{"compound": "AgMg2Pd8", "space_group": "C2/m, #12", "method": "DFT (r2SCAN)", "CIE 1976 lightness": 82, "CIE 1976 a* coordinate": 0.00, "color parameter b*": 5, "CIELAB chroma C*": 5}
{"compound": "AgCl6Np", "space_group": "C2/m, #12", "method": "r2SCAN+rVV10 shifted to the HSE06 gap", "refractive index extrapolated to infinite wavelength": 2.50, "ε_inf": 6.24, "real part of the complex refractive index at 589 nm": 1.94, "birefringence Δn at long wavelengths": 0.669, "Δn at 589 nm": 0.331, "direct absorption edge (α = 1 μm⁻¹) [eV]": 0.63}
{"compound": "Al3CaPt2", "space_group": "C2/m, #12", "method": "DFT (r2SCAN)", "reflectivity for light of wavelength 450 nm [%]": 49, "reflectivity for light of wavelength 550 nm [%]": 69, "reflectivity for light of wavelength 633 nm [%]": 74, "reflectivity for light of wavelength 650 nm [%]": 75}
{"compound": "Ba6Ga4O15Sc2", "space_group": "P2/c, #13", "method": "DFT (r2SCAN)", "electron effective mass m* [m0]": 0.58}
{"compound": "In2Mg3Sc4", "space_group": "P-3m1, #164", "method": "DFT (r2SCAN)", "average net Bader charge per Sc atom [e]": 0.99, "average net Bader charge per In atom [e]": -2.85}
{"compound": "Nd4Co3O10", "space_group": "P21/c", "method": "r2SCAN+U", "mean atoms-in-molecules (AIM) basin volume for Nd [Å^3]": 16.1, "mean atoms-in-molecules (AIM) basin volume for Co [Å^3]": 7.6, "mean atoms-in-molecules (AIM) basin volume for O [Å^3]": 12.0}
{"compound": "TiNi7Sb2As2", "space_group": "I4/mmm", "method": "DFT (r2SCAN)", "reflectivity for light of wavelength 450 nm [%]": 56, "reflectivity for light of wavelength 550 nm [%]": 62, "reflectivity for light of wavelength 633 nm [%]": 64, "reflectivity for light of wavelength 650 nm [%]": 66}
{"compound": "CoMg2Sc6", "space_group": "Amm2, #38", "method": "DFT (r2SCAN)", "Sc 3d partial density of states at the Fermi level per eV per Sc atom": 0.94, "Co 3d partial density of states at the Fermi level per eV per Co atom": 0.28}